{"formula": "Nb₂Se₃", "sg": "P2₁/m", "case": "+1.2% strain applied along the [100] axis", "xc": "GGA-PBE", "density of states within about 0.2 eV of the Fermi level [states/eV per atom]": 0.485, "energy relative to the unstrained cell [meV/atom]": 0.711, "uniaxial stress, positive in tension [GPa]": 0.917}
{"formula": "MoNTi", "sg": "I4̄m2", "case": "(001)-plane biaxial strain: -0.8%", "xc": "GGA-PBE", "density of states within about 0.2 eV of the Fermi level [states/eV per atom]": 0.569, "energy relative to the unstrained cell [meV/atom]": 2.324, "mean in-plane stress, positive in tension [GPa]": -3.636}
{"formula": "Fe₂LiNaP₂", "sg": "P4mm", "xc": "GGA-PBE", "density of states within about 0.2 eV of the Fermi level [states/eV per atom]": 0.444}
{"formula": "Fe₂O₆PbSr", "sg": "P4/mmm", "case": "P = 8 GPa", "xc": "r²SCAN", "density of states within about 0.2 eV of the Fermi level [states/eV per atom]": 0.173, "spin polarisation near the Fermi level [%]": -16.59, "largest spin moment on one atom [μB]": 3.080}
{"formula": "L10 PtPd", "sg": "P4/mmm", "xc": "RPBE", "density of states within about 0.2 eV of the Fermi level [states/eV per atom]": 1.975, "mean Fermi velocity [10⁵ m/s]": 3.076}
{"formula": "Hg (mercury)", "sg": "P6/mmm", "case": "-1.6% strain applied along the [0001] axis", "xc": "PBE+D3", "remark": "doubtful", "density of states within about 0.2 eV of the Fermi level [states/eV per atom]": 0.156}
{"formula": "C₄HfZr₃", "sg": "Pm3̄m", "case": "(110)-plane biaxial strain: -1.2%", "xc": "GGA-PBE", "density of states within about 0.2 eV of the Fermi level [states/eV per atom]": 0.141}
{"formula": "Al₃LaPd₂", "sg": "P6/mmm", "xc": "GGA-PBEsol", "density of states within about 0.2 eV of the Fermi level [states/eV per atom]": 0.468, "shear modulus (Hill average) [GPa]": 57.82, "Young's modulus (Hill average) [GPa]": 148.6, "elastic constant C11 [GPa]": 180.5, "elastic constant C12 [GPa]": 68.27, "elastic constant C13 [GPa]": 83.00}
{"formula": "CoCu₂Ni₂", "sg": "R3m", "xc": "AM05", "density of states within about 0.2 eV of the Fermi level [states/eV per atom]": 0.966, "spin polarisation near the Fermi level [%]": -53.08, "largest spin moment on one atom [μB]": 1.587}
{"formula": "AlIr₄Ti", "sg": "F4̄3m", "case": "using the TiCo₄Al cell parameters", "xc": "r²SCAN", "density of states within about 0.2 eV of the Fermi level [states/eV per atom]": 0.532}
{"formula": "GeWO5", "sg": "Pm", "case": "on the lattice of SnWO5", "xc": "GGA-PBE", "remark": "doubtful", "density of states within about 0.2 eV of the Fermi level [states/eV per atom]": 0.050}
{"formula": "C₃TaTiW", "sg": "P3m1", "xc": "GGA-PBE", "density of states within about 0.2 eV of the Fermi level [states/eV per atom]": 0.360}
{"formula": "N₂TaV", "sg": "P4/mmm", "case": "using the TaNbN₂ cell parameters", "xc": "SCAN", "remark": "doubtful", "density of states within about 0.2 eV of the Fermi level [states/eV per atom]": 0.761}
{"formula": "MoNbPt₂", "sg": "Pm", "case": "(001)-plane biaxial strain: +1%", "xc": "LAK", "density of states within about 0.2 eV of the Fermi level [states/eV per atom]": 0.787}
{"formula": "TiW₂", "sg": "Cmmm", "case": "(001)-plane biaxial strain: +1.5%", "xc": "r2SCAN+rVV10", "density of states within about 0.2 eV of the Fermi level [states/eV per atom]": 0.914, "energy relative to the unstrained cell [meV/atom]": 7.068, "mean in-plane stress, positive in tension [GPa]": 4.552}
{"formula": "Mn₂NNi₂", "sg": "Cmmm", "case": "P = 3 GPa", "xc": "optB88-vdW", "density of states within about 0.2 eV of the Fermi level [states/eV per atom]": 0.739, "spin polarisation near the Fermi level [%]": -27.12, "largest spin moment on one atom [μB]": 2.612}
{"formula": "TaMoS3Se", "sg": "P3m1", "xc": "rSCAN", "density of states within about 0.2 eV of the Fermi level [states/eV per atom]": 0.416}
{"formula": "B₄V₃", "sg": "Immm", "case": "under biaxial strain of +2% in the (010) plane, other dimensions fixed", "xc": "LDA", "density of states within about 0.2 eV of the Fermi level [states/eV per atom]": 0.431}
{"formula": "Ba2PbRuO6", "sg": "C2/m", "xc": "GGA-PBEsol", "density of states within about 0.2 eV of the Fermi level [states/eV per atom]": 0.392, "spin polarisation near the Fermi level [%]": -7.89, "largest spin moment on one atom [μB]": 0.988}
{"formula": "TiMo3N4", "sg": "P2/m", "xc": "r2SCAN+rVV10", "density of states within about 0.2 eV of the Fermi level [states/eV per atom]": 0.430}
{"formula": "gamma-TiCu", "sg": "P4/nmm", "case": "at 4 GPa", "xc": "LDA", "density of states within about 0.2 eV of the Fermi level [states/eV per atom]": 0.585, "mean Fermi velocity [10⁵ m/s]": 3.952}
{"formula": "CdSSeSn", "sg": "Pm", "case": "(001)-plane biaxial strain: -1.5%", "xc": "optB88-vdW", "density of states within about 0.2 eV of the Fermi level [states/eV per atom]": 0.101}
{"formula": "Ge2SbGaTe5", "sg": "P3m1", "case": "-0.75% biaxial strain in the (0001) plane", "xc": "r2SCAN+rVV10", "density of states within about 0.2 eV of the Fermi level [states/eV per atom]": 0.277}
{"formula": "BiO₃Ti", "sg": "R3m", "xc": "GGA-PBE", "density of states within about 0.2 eV of the Fermi level [states/eV per atom]": 0.603}
{"formula": "Fe3CoB2", "sg": "Fmm2", "xc": "GGA-PBE", "density of states within about 0.2 eV of the Fermi level [states/eV per atom]": 0.717, "spin polarisation near the Fermi level [%]": -20.80, "largest spin moment on one atom [μB]": 2.026}
{"formula": "HfNTa", "sg": "P4/nmm", "xc": "r²SCAN", "density of states within about 0.2 eV of the Fermi level [states/eV per atom]": 0.424}
{"formula": "Bi₂GaTl", "sg": "P4/mmm", "xc": "GGA-PBEsol", "density of states within about 0.2 eV of the Fermi level [states/eV per atom]": 0.513}
{"formula": "InPd₂Sb", "sg": "Pmma", "case": "under biaxial strain of +2% in the (010) plane, other dimensions fixed", "xc": "GGA-PBEsol", "density of states within about 0.2 eV of the Fermi level [states/eV per atom]": 0.494}
{"formula": "Ag₇Nb", "sg": "Im3̄m", "xc": "PW91", "density of states within about 0.2 eV of the Fermi level [states/eV per atom]": 1.648}
{"formula": "InLaLi₂", "sg": "Fm3̄m", "xc": "PW91+U", "density of states within about 0.2 eV of the Fermi level [states/eV per atom]": 0.288, "mean Fermi velocity [10⁵ m/s]": 3.745}
{"formula": "Co₃Cu₃Ni₄", "sg": "P4mm", "xc": "LDA", "density of states within about 0.2 eV of the Fermi level [states/eV per atom]": 1.007, "spin polarisation near the Fermi level [%]": -55.35, "largest spin moment on one atom [μB]": 1.665}
{"formula": "half-Heusler MgPtSb", "sg": "F4̄3m", "xc": "GGA-PBEsol", "density of states within about 0.2 eV of the Fermi level [states/eV per atom]": 0.428, "mean Fermi velocity [10⁵ m/s]": 7.716}